formula, space group, system, method, remark, result
BaAu3Cu2, P6/mmm, with the lattice vectors of BaPt3Cu2, HSEsol, -, elastic stiffness constant C33 231.2 GPa; elastic stiffness constant C44 48.02 GPa; VRH Poisson's ratio 0.350; longitudinal wave velocity of the polycrystalline aggregate 4.102 km/s; S-wave velocity of the polycrystalline material 1.970 km/s; ΘD (elastic) 253.6 K
Pd4ZnAg2, Immm, -, HSE06, -, volume per atom 15.6 Å³/atom
Mo3Co2Cu3, R32, with the lattice vectors of Mo3Rh2Cu3, PBEsol, -, elastic stiffness constant C13 103.4 GPa; elastic stiffness constant C33 295.8 GPa; elastic stiffness constant C44 42.54 GPa; max. atomic spin moment ms 0.302 Bohr magnetons; VRH Poisson's ratio 0.341; longitudinal wave velocity of the polycrystalline aggregate 4.980 km/s
PuRu3B2, P6/mmm, -, PBEsol, -, N(E) within ~0.2 eV of EF 1.315 states/eV per atom; spin polarization P close to the Fermi level 60.31 %; GH 124.9 GPa; E_Hill 320.9 GPa; elastic stiffness constant C11 404.7 GPa; elastic stiffness constant C12 175.5 GPa
Pd8AgAu, P2/m, -, PBEsol, -, ΘD (elastic) 271.4 K
Pb5SnS3Te3, P3m1, -, PBEsol, -, volume per atom 28.8 Å³/atom
MnP2Se2, P-3m1, -, rev-vdW-DF2, -, enthalpy of formation 0.10 eV atom⁻¹
MgSc2Ni, P4/mmm, -, r²SCAN+SOC, -, calculated energy gap 0.00 eV
SrPtCuGa2, P4/nmm, +1% isotropic strain within the (001) plane, r²SCAN, doubtful, N(E) within ~0.2 eV of EF 0.456 states/eV per atom
Cs2RbIrF6, I4/m, -, HSE06, -, calculated energy gap 4.75 eV
B4N3P, Amm2, -, r²SCAN, -, unit-cell edge length a 2.730 Å; b lattice parameter 5.525 Å; lattice constant c 7.795 Å; ρ 3.283 g cm⁻³; average nearest-neighbor distance 1.634 Å
LaNi2Ge2, I4/mmm, -, rVV10, -, volume per atom 18.0 Å³/atom
Nb3W2, C2/m, -, PET-OMat-S (machine-learned potential), -, bulk elastic modulus 214 GPa
ZrPt3SSe7, Cm, -, SCAN+rVV10, -, calculated energy gap 0.23 eV
Pb2Mg2SSe3, P4mm, 6 GPa, M06-HF, -, calculated energy gap 5.78 eV
W4Ru2CoCu, Amm2, -1% uniaxial strain along [001], r²SCAN, -, volume per atom 14.1 Å³/atom
PdNb2S6, C2/m, +2.4% isotropic strain within the (010) plane, rVV10, -, N(E) within ~0.2 eV of EF 0.182 states/eV per atom; total energy per atom referenced to zero strain 7.781 meV per atom; mean in-plane stress (negative in compression) 2.451 GPa
La2NiO4, I4/mmm, "under uniaxial strain of +4.5% in the [001] direction, other dimensions fixed", r²SCAN, not the ground state; doubtful: two programs disagree under PBEsol, total energy per atom referenced to zero strain 21.71 meV per atom
Fe2Si, P-3m1, +1% isotropic strain within the (0001) plane, PBEsol, -, N(E) within ~0.2 eV of EF 0.592 states/eV per atom; spin polarization P close to the Fermi level 49.92 %; max. atomic spin moment ms 2.533 Bohr magnetons; magnetocrystalline anisotropy K per atom (K > 0 for an easy axis) -0.047 meV per atom; uniaxial magnetocrystalline anisotropy constant Ku (positive for easy axis) -0.710 MJ/m³; orbital part of the moment on the most strongly magnetic element 0.014 Bohr magnetons
MnPd2Al4, R-3m, ferromagnetic, r²SCAN, doubtful: it includes the strain energy of another functional's geometry, enthalpy of formation -0.63 eV atom⁻¹
K2BaCd2Se4, C2/m, -, WC, doubtful: it includes the strain energy of another functional's geometry, enthalpy of formation -1.12 eV atom⁻¹
Cd2Zn2SeTe3, P-4m2, -, mBJ, -, hole effective mass (harmonic mean over directions) 0.338 m₀; median optical transition energy 5.218 eV
W2Ta2C3, C2/m, -, HSE06, -, N(E) within ~0.2 eV of EF 0.245 states/eV per atom; GH 178.4 GPa; E_Hill 453.4 GPa; VRH Poisson's ratio 0.271; longitudinal wave velocity of the polycrystalline aggregate 6.028 km/s; S-wave velocity of the polycrystalline material 3.381 km/s
SrSbVO5, P-1, -3% isotropic strain within the (100) plane, r²SCAN, -, conduction-band effective mass 2.77 m₀
VNi5, Cmmm, uniaxial strain ε = -1.5% along [001], r²SCAN, -, volume per atom 10.7 Å³/atom
Pb4Ge3Sn, Cmm2, +1% isotropic strain within the (100) plane, HSE06, -, calculated energy gap 0.00 eV
Ta5Mn4Co, P4/mmm, -, PET-OMat-S (machine-learned potential), -, bulk elastic modulus 223 GPa
PbGeS2O8, R-3m, -, MACE-MPA-0 (machine-learned potential), -, lowest ω_opt(Γ) (< 0 if imaginary) -73.32 cm-1
Hf2NbNi4Ge4, Immm, -, PBEsol, -, calculated energy gap 0.00 eV
CuMoO4, P2/c, -, r²SCAN, -, "⟨dNN⟩ (Cu site, 6-fold coordination) 2.080 Å"
LuAlH6, R-3m, at 2 GPa, optPBE-vdW, doubtful, hole effective mass (harmonic mean over directions) 0.465 m₀
Y2ScInN4, Pmm2, -, PBEsol, -, hole effective mass (harmonic mean over directions) 0.413 m₀